Simulation summary

Si-I, Ta in an interstitial position (Ta_i), net charge: +2, number of unpaired electrons: 3 by r2SCAN → Ta–Si interatomic distance (4 closest Si neighbours) 2.49 Å, harmonic tantalum–silicon stretch constant for the 4 closest silicon atoms 7.7 eV/Å², distance from Ta to each of its 5th through 10th closest Si neighbors 2.79 Å, bond-stretching force constant k between Ta and its 5th through 10th closest Si atoms 3.1 eV/Å²